{"compound": "cubic KRb₂Bi", "space_group": "F-43m", "method": "r2SCAN+D3(BJ)", "remark": "doubtful: it includes the strain energy of another functional's geometry", "enthalpy of mixing ΔH_mix from the Fm-3m end members Rb₃Bi and K₃Bi [meV atom⁻¹]": -9.352}